First-principles data

1. F-43m 3C-SiC with P impurities filling 3.7% of the C sites (N_P = 1.8×10²¹ cm⁻³), periodically repeated neutral dopants, lattice constants fixed at the undoped r2SCAN values, no SOC: HSE06 on r2SCAN geometries (remark: not checked against measurements) E_F − E_C (undoped host with the same number of electrons in jellium) 0.745 eV
2. β polymorph of Ga₂O₃ (C2/m) with 6.3×10²⁰ silicon atoms per cm³ in place of 1.67% of its gallium atoms, neutral impurity under periodic boundary conditions, site surrounded by 4 O, cell held at the undoped r2SCAN lattice, without spin-orbit coupling: TASK on r2SCAN geometries (remark: not checked against measurements) E_F − E_C (undoped host with the same number of electrons in jellium) 0.776 eV
3. SiGe (F-43m) with Sb on 3.12% of the Si sites (7.3×10²⁰ cm⁻³), ordered alloy, periodic array of neutral dopants, at the undoped r2SCAN lattice, no spin-orbit coupling: HSE06 on r2SCAN geometries (remark: not checked against measurements) E_F − E_C (undoped host with the same number of electrons in jellium) 0.244 eV
4. ZnO (P63mc) at a doping level of 1.2×10²¹ cm⁻³ (2.78% substitution of Zn by Ga), periodically repeated neutral dopants, lattice constants fixed at the undoped r2SCAN values, no SOC: r2SCAN (remark: not checked against measurements) E_F relative to the CB edge 1.218 eV
5. ZnO (P63mc) at a doping level of 2.6×10²¹ cm⁻³ (6.25% substitution of O by H), periodic dopant array, charge state q = 0, cell fixed to the undoped r2SCAN lattice, local symmetry 3m, no SOC: LAK on r2SCAN geometries (remark: not checked against measurements; another form is close in energy, and other methods may prefer it; the Fermi level is uncertain) E_F relative to the CB edge 1.095 eV
6. heavily doped Ge (Fd-3m) with Bi substituting for 1.56% of the host atoms (6.8×10²⁰ cm⁻³), neutral dopants arranged periodically, fixed undoped r2SCAN cell, without spin-orbit interaction, E_c evaluated at L: r2SCAN (remark: not checked against measurements; the sampled k-points may miss some valleys) E_F − E_C (undoped host with the same number of electrons in jellium) 0.410 eV
7. heavily doped Ge (Fd-3m) with Bi substituting for 1.85% of the host atoms (8.1×10²⁰ cm⁻³), neutral dopants arranged periodically, fixed undoped r2SCAN cell, without spin-orbit interaction, E_c evaluated at L: HSE06 on r2SCAN geometries (remark: not checked against measurements; the sampled k-points may miss some valleys) E_F relative to the CB edge 0.437 eV
8. ZnO in the P63mc structure containing 5.9×10²⁰ zirconium impurities per cubic centimeter on 1.39% of the zinc lattice positions, periodically repeated neutral dopants, lattice constants fixed at the undoped r2SCAN values, no SOC: LAK on r2SCAN geometries (remark: not checked against measurements) rigid-band Fermi level above the CBM of the pristine host at the same electron density 1.181 eV, Fermi-level density of states N(E_F) for the same number of electrons in rigid host bands 2e+21 per eV per cm³
9. SnO₂ (P42/mnm) doped on the Sn site at an atomic ratio As/(As+Sn) of 4.17% (1.1×10²¹ cm⁻³), periodically repeated neutral dopants, lattice constants fixed at the undoped r2SCAN values, no SOC: r2SCAN (remark: not checked against measurements) E_F − E_C (undoped host with the same number of electrons in jellium) 1.297 eV
10. ZnO in the P63mc structure containing 5.9×10²⁰ hafnium impurities per cubic centimeter on 1.39% of the zinc lattice positions, periodically repeated neutral dopants, lattice constants fixed at the undoped r2SCAN values, no SOC: TASK on r2SCAN geometries (remark: not checked against measurements) E_F − E_C (undoped host with the same number of electrons in jellium) 1.149 eV
11. In-site-doped In₂O₃ (Ia-3) with [Zr]/([Zr] + [In]) = 3.12% (9.5×10²⁰ cm⁻³), periodic supercell, dopant charge state q = 0, site next to 6 O, undoped r2SCAN cell parameters, site point group 2, SOC not included: HSE06 on r2SCAN geometries (remark: not checked against measurements; another form is close in energy, and other methods may prefer it) rigid-band Fermi level above the CBM of the pristine host at the same electron density 1.201 eV, Fermi-level density of states N(E_F) for the same number of electrons in rigid host bands 1.5e+21 per eV per cm³
12. ZnO (P63mc) at a doping level of 1.2×10²¹ cm⁻³ (2.78% substitution of Zn by Zr), periodically repeated neutral dopants, lattice constants fixed at the undoped r2SCAN values, no SOC: TASK on r2SCAN geometries (remark: not checked against measurements) E_F relative to the CB edge 1.587 eV
13. ZnO (P63mc) with La on 6.25% of the Zn sites (2.6×10²¹ cm⁻³), periodic array of neutral dopants, at the undoped r2SCAN lattice, no spin-orbit coupling: HSE06 on r2SCAN geometries (remark: not checked against measurements; the Fermi level is uncertain) E_F relative to the CB edge 1.774 eV
14. C2/m β-Ga₂O₃ with 8.33% Si-for-Ga substitution (3.2×10²¹ dopants per cm³), neutral impurity under periodic boundary conditions, site surrounded by 4 O, cell held at the undoped r2SCAN lattice, without spin-orbit coupling: TASK on r2SCAN geometries (remark: not checked against measurements) E_F relative to the CB edge 1.778 eV
15. bulk InAs (F-43m) in which 3.7% of the arsenic sites are occupied by tellurium (impurity density 6.6×10²⁰ cm⁻³), non-SOC calculation, ordered array of charge-neutral dopants, undoped r2SCAN+rVV10 cell parameters: r2SCAN (remark: not checked against measurements) rigid-band Fermi level above the CBM of the pristine host at the same electron density 1.344 eV, Fermi-level density of states N(E_F) for the same number of electrons in rigid host bands 3.5e+21 per eV per cm³
16. P-4m2 Si₃Ge with 4.17% P substitution on the Si sublattice (1.5×10²¹ cm⁻³), ordered alloy, periodic array of neutral dopants, site beside 4 Si, at the undoped r2SCAN lattice, site symmetry -42m, no spin-orbit coupling: TASK on r2SCAN geometries (remark: not checked against measurements; another form is close in energy, and other methods may prefer it; the sampled k-points may miss some valleys) E_F relative to the CB edge 0.590 eV